Ge5PbRh8Si2 [P1], intermediate pair configuration; DFT-r2SCAN; shortest Pb···Pb pair distance d_min: 3.689 Å
Cr3Nb4 [P6/mmm]; DFT (LDA); computed band gap Eg: 0.00 eV